Pt₃Ga₂ (space group R-3m, #166) by r2SCAN → ρ_calc 14.37 g/cc, energy relative to the most stable decomposition products 13 meV/atom, atomisation energy per atom 5.15 eV atom⁻¹, density of states at the Fermi energy 0.26 per eV per atom
Pb₄Te₃S (space group R-3m, #166), temperature: 600, bands: hse06, carriers: holes, doping: 19 by perturbation theory (r²SCAN) → high-frequency dielectric constant used as input to AMSET 21.0
Ba₂MoO₅ (space group I4cm, #108) by r2SCAN → high-frequency dielectric constant 3.75, lowest optical phonon frequency at Γ 25 1/cm, highest Γ-point phonon frequency including LO–TO splitting 935 1/cm, mean wavenumber of the polar vibrational modes 82 1/cm
AgPb2Zn2V3O12 (space group I41/acd) by r²SCAN+U → net magnetization 0.0 μB/atom